Calculated properties

Within DFT (LDA), triclinic Al₅Zn₂Zr in P1̄ is found to have a density of states N(E) averaged over approximately E_F ± 0.4 eV of 0.312 states/eV per atom. trigonal CuMg₃RhY₃Zn in P3 was studied in DFT-HSE06, where its density of states N(E) averaged over approximately E_F ± 0.4 eV equals 0.661 states/eV per atom.